With DFT-r2SCAN, we obtain for PbWO₃ (Pm3̄m) an energy of formation of -1.64 eV/atom.

Calculations on ordered TaSi₀.₅Ge₀.₅ (Cmmm) with r2SCAN+rVV10 yield a density of states within about 0.2 eV of the Fermi level of 0.390 states/eV per atom and a mean Fermi velocity of 7.812 10⁵ m/s.

With PET-MAD-S 1.6 (machine-learned potential), we obtain for KRb₂Nb₃O₉ (P3m1) a mean lattice thermal conductivity at 300 K of 6.191 W/(m K), a lattice thermal conductivity across the c axis at 300 K of 6.623 W/(m K), a lattice thermal conductivity along the c axis at 300 K of 5.325 W/(m K) and a mean lattice thermal conductivity at 300 K with a single isotope of each element of 6.214 W/(m K).

With DFT-HSE06, we obtain for Ta₄WNb (P4/mmm) a calculated band gap of 0.00 eV.